DFT results

Q: What does HSE06-D3(BJ)//r2SCAN+rVV10 with a ωB97M-V cluster correction give for the etch step (*O)2SiF2 + HF(g) + NH3(g) → (*O)SiF3 + *OH + NH3(g) (HF breaking the Si-O back bond, with NH3 as the proton's relay; once the site has reacted with 1 HF) on α-cristobalite SiO₂(101) with 4.9 NH₂ per 100 Å² (periodic slab with a lateral area of 1.63 nm²) (remark: r2SCAN+rVV10 missed its lab check on barriers; the products lie above the transition state; the saddle covers only part of the step; the surface is metastable, as it has a lower form)?
A: The activation barrier (from the adsorbed state) is 0.46 eV and the transition-state energy (relative to the separated reactants) is -0.67 eV.